| Compound | Space group | Case | Functional | Result | experimental value |
|---|---|---|---|---|---|
| Ni3PbBiS2 | R-3m | - | r²SCAN | density 8.81 g/cm3; energy of cohesion 3.89 eV/atom; density of states at the Fermi level 0.27 per eV per atom | - |
| tetragonal KAg2VS4 | I-42m | - | r²SCAN | density 3.84 g/cm3; energy of cohesion 3.67 eV/atom | - |
| rock-salt caesium fluoride | - | - | r²SCAN | density 4.65 g/cm3; energy of cohesion 3.64 eV/atom | density = 4.65 g/cm³, cohesive energy = 711 kJ/mol (heats of formation) |
| tetragonal Ta11W3Pt2S2 | P4mm | - | r²SCAN+rVV10 | density 16.42 g/cm3; decomposition energy (negative if stable) 67 meV per atom; energy of cohesion 7.94 eV/atom; density of states at the Fermi level 0.65 per eV per atom | - |
| monoclinic KMn4AsSe3 | Pm | - | r²SCAN | density 3.80 g/cm3; energy of cohesion 3.56 eV/atom | - |
| tetragonal CePt3B | P4mm | - | PBE | density 14.82 g/cm3; decomposition energy (negative if stable) -60 meV per atom; energy of cohesion 6.32 eV/atom; density of states at the Fermi level 1.05 per eV per atom | - |
| NaSmSe2 | Fd-3m | - | PBE | density 5.09 g/cm3; decomposition energy (negative if stable) -110 meV per atom | - |
| rhombohedral KCrSe2 | R-3m | - | r²SCAN+rVV10 | density 4.47 g/cm3; decomposition energy (negative if stable) -63 meV per atom; energy of cohesion 3.65 eV/atom | - |
| tetragonal Nd2SbO2 | I4/mmm | - | r²SCAN | density 6.72 g/cm3; decomposition energy (negative if stable) -54 meV per atom; density of states at the Fermi level 0.14 per eV per atom | - |
| tetragonal Be11SiB2C4 | P-4m2 | - | r²SCAN | density 2.47 g/cm3; decomposition energy (negative if stable) 48 meV per atom; energy of cohesion 5.13 eV/atom | - |
| rhombohedral Th2Ru3Ga | R-3m | - | r²SCAN | density 12.31 g/cm3; energy of cohesion 6.08 eV/atom; density of states at the Fermi level 0.862 per eV per atom | - |
| GdYF6 | P-1 | - | r²SCAN | density 5.44 g/cm3; decomposition energy (negative if stable) 21 meV per atom; energy of cohesion 6.11 eV/atom | - |
| L12 TiNi3 | - | - | BEEF-vdW | density 7.79 g/cm3; density of states at the Fermi level 0.28 per eV per atom | - |
| LiMn6Ga2Sn4 | P6/mmm | - | r²SCAN | density 6.81 g/cm3; decomposition energy (negative if stable) 33 meV per atom; energy of cohesion 3.17 eV/atom; density of states at the Fermi level 0.56 per eV per atom | - |
| CoZnAl2 | P42nm | - | r²SCAN | density 4.90 g/cm3; decomposition energy (negative if stable) 137 meV per atom; energy of cohesion 3.54 eV/atom; density of states at the Fermi level 0.12 per eV per atom | - |
| LiAs4O6Cl | R-3m | - | r²SCAN+rVV10 | density 3.43 g/cm3; decomposition energy (negative if stable) 221 meV per atom; energy of cohesion 3.91 eV/atom | - |
| hexagonal LaPtIn | P-62m | - | r²SCAN+rVV10 | density 10.50 g/cm3; decomposition energy (negative if stable) -64 meV per atom; energy of cohesion 5.43 eV/atom; density of states at the Fermi level 0.77 per eV per atom | - |
| rhombohedral carborundum (SiC) | R-3m | - | PBE | density 3.08 g/cm3; energy of cohesion 6.24 eV/atom | SiC (phase not stated): density = 3.21 g/cm³ (pore-free), cohesive energy = 1190 kJ/mol |
| orthorhombic LuAu | Pnma | - | r²SCAN | density 13.85 g/cm3; decomposition energy (negative if stable) 12 meV per atom; energy of cohesion 4.80 eV/atom; density of states at the Fermi level 0.78 per eV per atom | - |
| LiCoNbVO6 | P1 | - | r²SCAN+U | density 4.90 g/cm3; decomposition energy (negative if stable) 46 meV per atom | - |
| monoclinic NiCoO(PO4) | C2/c | - | r²SCAN | density 4.48 g/cm3; decomposition energy (negative if stable) 29 meV per atom; energy of cohesion 5.13 eV/atom | - |
| triclinic AgAuF9 | P1 | - | PBE | density 4.20 g/cm3; decomposition energy (negative if stable) 56 meV per atom; energy of cohesion 2.23 eV/atom | - |
| cubic neon (Ne) | Fm-3m | - | r²SCAN+rVV10 | density 2.06 g/cm3; energy of cohesion 0.07 eV/atom | Ne (solid, Fm-3m): density = 1517 kg/m³ (10 K), cohesive energy = 0.02 eV per atom (0 K) |
| ScNi3B2 | P6/mmm | - | PBE | density 6.38 g/cm3; decomposition energy (negative if stable) 62 meV per atom; energy of cohesion 5.64 eV/atom; density of states at the Fermi level 0.67 per eV per atom | - |
| rhombohedral ErIr2Si | R-3m | - | PBE | density 14.37 g/cm3; density of states at the Fermi level 0.48 per eV per atom | - |
| tetragonal AcCmTl2Po4 | I-4m2 | - | r²SCAN | density 8.96 g/cm3; energy of cohesion 3.51 eV/atom | - |
| monoclinic LaThPSe3 | P2_1/m | - | r²SCAN+rVV10 | density 7.21 g/cm3; energy of cohesion 5.60 eV/atom; density of states at the Fermi level 0.005 per eV per atom | - |
| orthorhombic ReMnB | Pnma | without spin polarization | PBE | density 13.58 g/cm3; energy of cohesion 6.28 eV/atom; density of states at the Fermi level 0.72 per eV per atom | - |
| monoclinic AgTi2S4 | C2/c | - | r²SCAN | density 4.13 g/cm3; decomposition energy (negative if stable) 19 meV per atom; energy of cohesion 4.71 eV/atom; density of states at the Fermi level 0.49 per eV per atom | - |
| tetragonal ErMgSn | I4/mmm | - | PBE | density 6.81 g/cm3; decomposition energy (negative if stable) -59 meV per atom; density of states at the Fermi level 0.36 per eV per atom | - |
| GdYIr3Ga | R3m | - | r²SCAN | density 13.77 g/cm3; decomposition energy (negative if stable) 12 meV per atom; energy of cohesion 6.27 eV/atom; density of states at the Fermi level 0.49 per eV per atom | - |
| RhAsO4 | I41md | - | r²SCAN+rVV10 | density 6.75 g/cm3; decomposition energy (negative if stable) -15 meV per atom; energy of cohesion 4.56 eV/atom | - |